Calculated properties

formula  symmetry  experiment  method  remark  result
trigonal SrFe$_{8}$In$_{4}$V$_{2}$O$_{24}$  P$\bar{3}$m1  -  r2SCAN+U  -  largest site-resolved magnetic moment 3.86 μB; magnetisation μ$_{0M}$ 0.00 T; energetic preference for ferromagnetism over the lowest-lying alternative ordering -186 meV per magnetic atom
orthorhombic Mg-V-Be compound MgVBe$_{2}$  Pmm2  -  r²SCAN  the magnetic order is undecided  largest site-resolved magnetic moment 1.96 μB; magnetisation μ$_{0M}$ 0.00 T; Fermi-level spin polarization magnitude 0.00 %
CrVO4  P41  CrVO4 (CrVO4 type, Cmcm): ordered moment 2.1 μB (for Cr, neutron diffraction)  r2SCAN+U  -  largest site-resolved magnetic moment 2.34 μB; magnetisation μ$_{0M}$ 0.58 T; energetic preference for ferromagnetism over the lowest-lying alternative ordering 8 meV per magnetic atom
GdO4Zr  P-1  -  r²SCAN  the magnetic order is undecided  largest site-resolved magnetic moment 6.85 μB; magnetisation μ$_{0M}$ 0.00 T; energetic preference for ferromagnetism over the lowest-lying alternative ordering -1 meV per magnetic atom
ZnCo3Fe7GeO16  P1  -  r2SCAN+U  -  largest site-resolved magnetic moment 3.95 μB; magnetisation μ$_{0M}$ 0.51 T; energetic preference for ferromagnetism over the lowest-lying alternative ordering -149 meV per magnetic atom
orthorhombic barium manganese sulfide BaMn$_{3}$S$_{4}$  Pbcm  -  r²SCAN  -  largest site-resolved magnetic moment 4.02 μB; magnetisation μ$_{0M}$ 0.00 T; energetic preference for ferromagnetism over the lowest-lying alternative ordering -336 meV per magnetic atom
rhombohedral GdHBr  R3m  -  r2SCAN+rVV10  -  largest site-resolved magnetic moment 7.04 μB; magnetisation μ$_{0M}$ 0.00 T; Fermi-level spin polarization magnitude 0.00 %; energetic preference for ferromagnetism over the lowest-lying alternative ordering -6 meV per magnetic atom
monoclinic FeVO$_{2}$(OH)$_{2}$  P2$_{1}$/m  -  r2SCAN+U  -  largest site-resolved magnetic moment 3.92 μB; magnetisation μ$_{0M}$ 0.00 T; energetic preference for ferromagnetism over the lowest-lying alternative ordering -110 meV per magnetic atom
CoZr3S6  Cm  -  r²SCAN  the magnetic order is undecided  largest site-resolved magnetic moment 1.56 μB
orthorhombic zirconium vanadium germanide ZrVGe$_{2}$  Cmmm  -  r²SCAN  -  largest site-resolved magnetic moment 1.27 μB; magnetisation μ$_{0M}$ 0.00 T; Fermi-level spin polarization magnitude 4 %; energetic preference for ferromagnetism over the lowest-lying alternative ordering -33 meV per magnetic atom
FeGaB  P2/c  -  r²SCAN  the magnetic order is undecided  largest site-resolved magnetic moment 2.10 μB; magnetisation μ$_{0M}$ 0.65 T; Fermi-level spin polarization magnitude 38 %; energetic preference for ferromagnetism over the lowest-lying alternative ordering 0.0 meV per magnetic atom
tetragonal osmium niobium oxide OsNbO$_{4}$  I4$_{1}$/a  -  r²SCAN  -  largest site-resolved magnetic moment 0.34 μB; magnetisation μ$_{0M}$ 0.00 T; Fermi-level spin polarization magnitude 0.00 %; energetic preference for ferromagnetism over the lowest-lying alternative ordering -32 meV per magnetic atom